DFT results

| Compound | System | Theory | Remark | Average polar displacement of Hf along a [Å] | Polar displacement parallel to b averaged over hafnium sites [Å] | Mean Hf polar displacement along the c axis [Å] | Ionic contribution to the polarization based on formal charges [μC/cm2] |
|---|---|---|---|---|---|---|---|
| Ruddlesden-Popper-type Ca3Hf2O7 | Cmc21, zero stress, ideal RP cell axes, a ≤ b | r2SCAN+rVV10 | not checked against measurements | 0.036 | 0.036 | 0.000 | 13.9 |